orthorhombic CaZnGa (No. 44), wavelength: 633, thickness: 10
functional: DFT (PBEsol)
chroma C*: 6
flat-surface solar absorptance: 38 %
luminous transmittance T<sub>lum</sub> at a film thickness of 10 nm: 23 %
width of the hyperbolic energy window: 0.00 eV

tetragonal Sc<sub>2</sub>Rh<sub>4</sub>IrP<sub>2</sub> (No. 123), wavelength: 450, thickness: 10
functional: DFT (PBEsol)
chroma C*: 3
flat-surface solar absorptance: 40 %
daylight transmittance at a film thickness of 10 nm: 19 %
width of the hyperbolic energy window: 0.00 eV
reflectivity difference ΔR between polarisations at λ = 450 nm: 3 points